{"formula": "Zn4Si2O7(OH)2·H2O", "sg": "Imm2", "xc": "DD-r2SCANH with spin-orbit coupling", "Eg^dir − Eg (DD-r2SCANH) [eV]": 0.25}